DFT results

## the reaction SiH(CH3)3* → SiH(CH3)2* + CH3* on Ru(0001)
optB88-vdW//rev-vdW-DF2 results
remark: not checked against measurements
reaction energy for separately adsorbed reactants and products: -1.54 eV

## surface reaction Cp(ads) → CHCHCHCHCH(ads) on Mo(110)
rev-vdW-DF2 results
remark: not checked against measurements
reaction energy for separately adsorbed reactants and products: -0.53 eV